Simulation summary

orthorhombic ordered In0.5Ga0.5P (Cmmm, No. 65) | DFT-r2SCAN | ρ: 4.234 g/cm³ | mean NN distance: 2.413 Å | length of lattice vector a: 9.599 Å | cell length b: 10.06 Å | unit-cell parameter c: 4.006 Å | mean nearest-neighbour (NN) distance of gallium for a coordination number of 4: 2.383 Å
IrCu3Al2 (Cmmm) | DFT-r2SCAN | ρ: 9.382 g/cm³ | mean NN distance: 2.552 Å | length of lattice vector a: 3.820 Å | cell length b: 10.99 Å | unit-cell parameter c: 3.684 Å | mean distance between the iridium site and the 12 closest atoms: 2.619 Å
orthorhombic Pd3K2Te4 (Fmmm, No. 69) | DFT-HSE06 | ρ: 5.391 g/cm³ | mean NN distance: 2.888 Å | length of lattice vector a: 6.706 Å | cell length b: 11.89 Å | unit-cell parameter c: 14.03 Å | mean nearest-neighbour (NN) distance of palladium for a coordination number of 4: 2.621 Å
LaInOTe2 (Aem2) | DFT-PBEsol | ρ: 6.716 g/cm³ | mean NN distance: 2.638 Å | length of lattice vector a: 14.31 Å | cell length b: 6.015 Å | unit-cell parameter c: 6.029 Å | mean distance between the indium site and the 4 closest atoms: 2.901 Å